Simulation summary

r²SCAN predicts that SnBaF₆ (R3̄) has an electronic dielectric constant of 2.33, a min ω_opt(Γ) of 97 cm⁻¹ and a highest Γ-point phonon frequency including LO–TO splitting of 602 cm⁻¹.
r²SCAN+rVV10 predicts that GaAlSb2 (Pmc21) has a largest principal effective mass of holes of 0.69 m0, an energy separation to the next band at the valence band maximum of 0.02 eV, a smallest vertical gap to the next band up among states near the conduction band edge of 0.18 eV, a minimum energy spacing between the highest and second-highest valence bands near the band edge of 0.00 eV, a max(⟨me*⟩, ⟨mh*⟩) of 0.48 m0 and an electron–hole directional contrast of 5.8.